Task: estimate the HSE06 result for the aluminum-copper pair (Al_Si–Cu_i) in diamond cubic silicon [Fd-3m, #227] (remark: shallow levels aren't counted).
Answer: only stable charge state 0 e

Task: estimate the HSE06 result for the carbon-silicon pair (C_As–Si_As) in cubic gallium arsenide (remark: shallow levels aren't counted).
Answer: only stable charge state -2 e